* Sn₅GeSe₆ [C2/m, no. 12], neutral Sn-on-Se antisite defect (site 1 of 2), 36-atom cell: HSE06 (remark: doubtful) net spin magnetization integrated over the cell 0.000 μB
* K2CdSn [Cmcm], neutral Sn vacancy, 32-atom cell: GGA-PBEsol (remark: doubtful: the moment doesn't fit the electron count, so bands are partly filled on this k-mesh) net spin magnetization integrated over the cell 0.745 μB, largest on-site spin moment 0.025 μB
* Cs2CuAuI6 [I4/mmm], neutral I vacancy (6-fold site), 30-atom cell: HLE16 net spin magnetization integrated over the cell 1 μB, largest on-site spin moment 0.234 μB
* BaNb₂O₆ (barium niobium oxide) [Pbam, no. 55], Ge-for-O substitution (site 3 of 3), 8.33% Ge: r²SCAN (remark: doubtful) net spin magnetization integrated over the cell 0.133 μB, largest on-site spin moment 0.038 μB